{"formula": "MoN", "sg": "P-6m2", "xc": "linear response in r2SCAN", "electron-phonon coupling constant λ (r2SCAN)": 0.74}
{"formula": "orthorhombic intermetallic HfZr2Pd", "sg": "Cmcm", "xc": "linear response in r2SCAN", "electron-phonon coupling constant λ (r2SCAN)": 0.78}
{"formula": "tetragonal tin monophosphide", "xc": "linear response in r2SCAN", "electron-phonon coupling constant λ (r2SCAN)": 0.37}
{"formula": "cubic scandium hafnium carbide (ScHf3C4)", "sg": "Pm-3m", "xc": "linear response in r2SCAN", "electron-phonon coupling constant λ (r2SCAN)": 0.24}
{"formula": "orthorhombic hafnium monoboride (HfB)", "sg": "Cmcm", "xc": "linear response in r2SCAN", "electron-phonon coupling constant λ (r2SCAN)": 0.36}
{"formula": "tetragonal intermetallic InSnBi2", "sg": "P-4m2", "xc": "linear response in r2SCAN", "electron-phonon coupling constant λ (r2SCAN)": 0.42}
{"formula": "hexagonal scandium titanium boride (Sc3TiB8)", "sg": "P6/mmm", "xc": "linear response in r2SCAN", "electron-phonon coupling constant λ (r2SCAN)": 0.26}
{"formula": "Hf3TiNbN5", "sg": "Cm", "xc": "linear response in r2SCAN", "electron-phonon coupling constant λ (r2SCAN)": 0.88}